DFT results

1. ZrMnAl (space group #74): r²SCAN ε$_2$^inter(3 eV) 13, ε$_2$^inter(5 eV) 7.7
2. Cs$_2$NpO$_2$F$_4$ (space group #12): HSE06 highest Np on-site moment magnitude within atom-centered spheres 0.81 μ_B